According to PET-MAD-S 1.6 (machine-learned potential), rhombohedral SrPb2Al3Ge3H3 in No. 146 (remark: doubtful: the cell and its end members may not have kept one structure) has an energy of mixing from SrAlGeH and PbAlGeH in the P3m1 structure of 5.563 meV/atom.